Na3BiCd2O6 (C2/m)
functional: DFT-r2SCAN
6s-projected electron count per Bi site in the occupied bands: 1.0
barycentre of the filled part of the Bi 6s band referenced to the valence band edge E$_v$: -8.56 eV
6p-projected electron count per Bi site in the occupied bands: 1.2
barycentre of the filled part of the Bi 6p band referenced to the valence band edge E$_v$: -3.48 eV
4d-projected electron count per Cd site in the occupied bands: 10
barycentre of the filled part of the Cd 4d band referenced to the valence band edge E$_v$: -6.27 eV

Cu$_3$Fe$_2$(SeO$_3$)$_6$ (P2$_1$/c, #14)
functional: r2SCAN+U
2p-projected electron count per O site in the occupied bands: 5.0
barycentre of the filled part of the O 2p band referenced to the valence band edge E$_v$: -2.99 eV

Na2InSnCl5 (Cmc21)
functional: r2SCAN+rVV10
3p-projected electron count per Cl site in the occupied bands: 5.6
barycentre of the filled part of the Cl 3p band referenced to the valence band edge E$_v$: -2.84 eV

Mg3PtIn3 (P63/mmc)
functional: DFT-r2SCAN
5d-projected electron count per Pt site in the occupied bands: 9.3
E$_F$-referenced center of mass of the occupied Pt 5d partial DOS: -3.84 eV
5s-projected electron count per In site in the occupied bands: 1.3
E$_F$-referenced center of mass of the occupied In 5s partial DOS: -5.47 eV
5p-projected electron count per In site in the occupied bands: 2.4
E$_F$-referenced center of mass of the occupied In 5p partial DOS: -3.19 eV

intermetallic Nb$_6$RuIr$_5$ (C2/m, #12)
functional: DFT-r2SCAN
4d-projected electron count per Nb site in the occupied bands: 4.2
E$_F$-referenced center of mass of the occupied Nb 4d partial DOS: -2.70 eV
4d-projected electron count per Ru site in the occupied bands: 7.3
E$_F$-referenced center of mass of the occupied Ru 4d partial DOS: -2.43 eV
5d-projected electron count per Ir site in the occupied bands: 7.9
E$_F$-referenced center of mass of the occupied Ir 5d partial DOS: -3.25 eV

C$_3$H$_6$CdO$_6$ (C2/c, #15)
functional: r2SCAN+rVV10
2p-projected electron count per O site in the occupied bands: 4.9
barycentre of the filled part of the O 2p band referenced to the valence band edge E$_v$: -3.23 eV

intermetallic Sr$_3$RhAu$_2$ (Pnma, #62)
functional: DFT-r2SCAN
4d-projected electron count per Rh site in the occupied bands: 9.0
E$_F$-referenced center of mass of the occupied Rh 4d partial DOS: -1.54 eV
5d-projected electron count per Au site in the occupied bands: 9.8
E$_F$-referenced center of mass of the occupied Au 5d partial DOS: -4.61 eV

intermetallic Y$_2$PtIn$_8$ (P4/mmm, #123)
functional: DFT-r2SCAN
5p-projected electron count per In site in the occupied bands: 2.0
E$_F$-referenced center of mass of the occupied In 5p partial DOS: -3.44 eV

intermetallic CePdAl (P$\bar{6}$2m, #189)
functional: DFT-r2SCAN
3p-projected electron count per Al site in the occupied bands: 2.1
E$_F$-referenced center of mass of the occupied Al 3p partial DOS: -2.32 eV

HfCoBN (P4/nmm, #129)
functional: DFT-r2SCAN
5d-projected electron count per Hf site in the occupied bands: 2.5
E$_F$-referenced center of mass of the occupied Hf 5d partial DOS: -4.38 eV
3d-projected electron count per Co site in the occupied bands: 7.8
E$_F$-referenced center of mass of the occupied Co 3d partial DOS: -2.34 eV
2p-projected electron count per B site in the occupied bands: 2.4
E$_F$-referenced center of mass of the occupied B 2p partial DOS: -4.97 eV

cobalt rhodium antimonide (CoRhSb$_2$) (Pmma, #51)
functional: DFT-r2SCAN
5p-projected electron count per Sb site in the occupied bands: 3.3
E$_F$-referenced center of mass of the occupied Sb 5p partial DOS: -3.93 eV

La8InAl2 (Immm)
functional: DFT-r2SCAN
5d-projected electron count per La site in the occupied bands: 2.3
E$_F$-referenced center of mass of the occupied La 5d partial DOS: -1.21 eV
4f-projected electron count per La site in the occupied bands: 0.1
E$_F$-referenced center of mass of the occupied La 4f partial DOS: -0.83 eV
5s-projected electron count per In site in the occupied bands: 1.2
E$_F$-referenced center of mass of the occupied In 5s partial DOS: -5.40 eV

bismuth manganese oxide (Bi$_{12}$MnO$_{20}$) (C2, #5)
functional: r2SCAN+U
6s-projected electron count per Bi site in the occupied bands: 1.7
barycentre of the filled part of the Bi 6s band referenced to the valence band edge E$_v$: -9.11 eV
6p-projected electron count per Bi site in the occupied bands: 1.4
barycentre of the filled part of the Bi 6p band referenced to the valence band edge E$_v$: -4.32 eV
3d-projected electron count per Mn site in the occupied bands: 4.9
barycentre of the filled part of the Mn 3d band referenced to the valence band edge E$_v$: -4.08 eV

Ti12Al3Sn (Pmmm)
functional: DFT-r2SCAN
3d-projected electron count per Ti site in the occupied bands: 2.9
E$_F$-referenced center of mass of the occupied Ti 3d partial DOS: -1.27 eV
3p-projected electron count per Al site in the occupied bands: 2.8
E$_F$-referenced center of mass of the occupied Al 3p partial DOS: -2.18 eV
5s-projected electron count per Sn site in the occupied bands: 1.3
E$_F$-referenced center of mass of the occupied Sn 5s partial DOS: -8.34 eV

intermetallic Ca$_2$CuZn$_6$ (P$\bar{3}$m1, #164)
functional: DFT-r2SCAN
3d-projected electron count per Cu site in the occupied bands: 9.8
E$_F$-referenced center of mass of the occupied Cu 3d partial DOS: -3.07 eV
3d-projected electron count per Zn site in the occupied bands: 10
E$_F$-referenced center of mass of the occupied Zn 3d partial DOS: -7.50 eV

intermetallic Sr$_5$Mg$_4$In$_4$ (I4/m, #87)
functional: DFT-r2SCAN
5s-projected electron count per In site in the occupied bands: 1.7
E$_F$-referenced center of mass of the occupied In 5s partial DOS: -5.28 eV
5p-projected electron count per In site in the occupied bands: 3.6
E$_F$-referenced center of mass of the occupied In 5p partial DOS: -1.27 eV

intermetallic LaRhAl (Pnma, #62)
functional: DFT-r2SCAN
5d-projected electron count per La site in the occupied bands: 2.2
E$_F$-referenced center of mass of the occupied La 5d partial DOS: -2.45 eV
4f-projected electron count per La site in the occupied bands: 0.2
E$_F$-referenced center of mass of the occupied La 4f partial DOS: -1.81 eV
4d-projected electron count per Rh site in the occupied bands: 8.4
E$_F$-referenced center of mass of the occupied Rh 4d partial DOS: -2.51 eV

Sr2AcSbO6 (P21/c)
functional: DFT-r2SCAN
5p-projected electron count per Sb site in the occupied bands: 1.1
barycentre of the filled part of the Sb 5p band referenced to the valence band edge E$_v$: -3.84 eV
2p-projected electron count per O site in the occupied bands: 5.1
barycentre of the filled part of the O 2p band referenced to the valence band edge E$_v$: -1.63 eV

potassium terbium dysprosium oxide (K$_3$TbDy$_2$O$_6$) (C2/m, #12)
functional: DFT-r2SCAN
2p-projected electron count per O site in the occupied bands: 5.0
barycentre of the filled part of the O 2p band referenced to the valence band edge E$_v$: -1.06 eV

Ba2Ru2Ga5 (P4/mmm)
functional: DFT-r2SCAN
4p-projected electron count per Ga site in the occupied bands: 2.1
E$_F$-referenced center of mass of the occupied Ga 4p partial DOS: -2.23 eV

Sb4PTe7 (P-3m1)
functional: r2SCAN+rVV10
5s-projected electron count per Te site in the occupied bands: 1.9
E$_F$-referenced center of mass of the occupied Te 5s partial DOS: -11.77 eV
5p-projected electron count per Te site in the occupied bands: 4.2
E$_F$-referenced center of mass of the occupied Te 5p partial DOS: -3.35 eV

thallium copper oxide (TlCu$_2$O$_2$) (Imma, #74)
functional: r2SCAN+U
2p-projected electron count per O site in the occupied bands: 5.1
barycentre of the filled part of the O 2p band referenced to the valence band edge E$_v$: -3.76 eV

AgVO$_3$·H$_2$O (Pnma, #62)
functional: r2SCAN+rVV10
4d-projected electron count per Ag site in the occupied bands: 9.8
barycentre of the filled part of the Ag 4d band referenced to the valence band edge E$_v$: -1.51 eV
3d-projected electron count per V site in the occupied bands: 2.9
barycentre of the filled part of the V 3d band referenced to the valence band edge E$_v$: -4.05 eV
2p-projected electron count per O site in the occupied bands: 4.8
barycentre of the filled part of the O 2p band referenced to the valence band edge E$_v$: -3.49 eV

intermetallic Sr$_2$NiAuIn$_4$ (Amm2, #38)
functional: DFT-r2SCAN
3d-projected electron count per Ni site in the occupied bands: 9.0
E$_F$-referenced center of mass of the occupied Ni 3d partial DOS: -1.48 eV
5d-projected electron count per Au site in the occupied bands: 9.6
E$_F$-referenced center of mass of the occupied Au 5d partial DOS: -5.13 eV
5s-projected electron count per In site in the occupied bands: 1.3
E$_F$-referenced center of mass of the occupied In 5s partial DOS: -5.50 eV